With DFT (LDA), we obtain for ZrNb₂V₃Ir₂ (C2, #5) (remark: doubtful: it includes the strain energy of another functional's geometry) a mixing energy relative to ZrNb₅Ir₂ and ZrV₅Ir₂ in the P4̄m2 structure of 13.47 meV/atom.